DFT results

| crystal | symmetry | method | result |
|---|---|---|---|
| Al2MnTe4 | I-4, No. 82 | r2SCAN meta-GGA | magnetic moment 0.00 μB per atom |
| BaClIn3S5 | P1, No. 1 | r²SCAN+rVV10 | volume 26.4 Å³ per atom |